Calculated properties

formula & symmetry & functional & result \\
\hline
lithium bismuthate & Pccn, orthorhombic & DFT-r2SCAN & hole effective mass along b 1.2 m0; hole effective mass along [100] 5.3 m0; mh* along c 19 m0 \\
Ba3GeO5 & R3m, rhombohedral & DFT-r2SCAN & hole effective mass in the ab plane 19 m0; mh* along c 2.8 m0 \\
Tl2US3 & P2_1/m, monoclinic & r2SCAN+rVV10 & hole effective mass along b 1.1 m0 \\
Rb2NaFeO4 & C2, monoclinic & r2SCAN+U & hole effective mass mh* normal to the (001) plane 2.1 m0; hole effective mass along b 10 m0 \\
C4H14I6N2Pb & P2_1/c, monoclinic & r2SCAN+rVV10 & hole effective mass along b 0.57 m0; hole mass 3° off the c-axis 0.64 m0; hole mass 3° off the bc-plane normal 2.0 m0 \\
LiNbO2 & P63/mmc & DFT-r2SCAN & hole effective mass in the ab plane 0.54 m0; mh* along c 2.0 m0 \\
Tl3NiMn2F9 & P-3m1, trigonal & r2SCAN+U & hole effective mass in the ab plane 15 m0 \\
C7H5Cl5OTi & P-1 & r2SCAN+rVV10 & hole effective mass at 24° from [11−1] 5.6 m0; hole effective mass at 12° from [1−1−1] 8.8 m0; hole effective mass at 12° from [1−11] 29 m0 \\
CaW2O6 & C2/m, monoclinic & r2SCAN+U & hole mass 41° off the c-axis 2.9 m0; hole effective mass along b 6.0 m0; hole mass 41° off the bc-plane normal 14 m0 \\
Ca3Sc2NpN6 & C2/m, monoclinic & DFT-r2SCAN & hole effective mass mh* normal to the (001) plane 43 m0 \\
C16H16ClNO4 & Cc, monoclinic & r2SCAN+rVV10 & hole effective mass along b 11 m0; mh at 10° to [100] 15 m0; mh at 10° to the (001) plane normal 20 m0 \\
KSbF6 & P42/mcm & DFT-r2SCAN & hole effective mass in the ab plane 19 m0; mh* along c 8.1 m0 \\